First-principles data

Compound & Case & Method & Shortest Ni-Si distance from the solute [Å] & Shortest Ni-Ti distance from the solute [Å] & Bader charge of the Ni solute [e] & Voronoi polyhedral volume of the Ni solute atom [Å3] \\
\hline
TiSi2 (Strukturbericht C54), (131) twin boundary, Ni on Ti site & lowest-energy site, 1 solute per 0.73 nm², a < b < c setting & DFT (r2SCAN) & 2.34 & 2.93 & -0.35 & 13.2 \\